HfPbGeO5 (C2/c) by r2SCAN shifted to the HSE06 gap → onset of direct absorption at 1 per μm 4.68 eV, calculated onset above band gap 0.36 eV, onset of direct absorption at 10 per μm 5.24 eV, direct absorption at 589 nm 0.00 per μm, efficiency of an ideal solar cell 0.5 μm thick by direct absorption 0.0 %